DFT results

formula, system, method, total spin magnetic moment of the cell [Bohr magnetons], max. atomic spin moment ms [Bohr magnetons]
theta-Al2O3, "germanium substituting for aluminum (GeAl) (6-fold site), 1 in 12", DFT-r2SCAN, 1, 0.386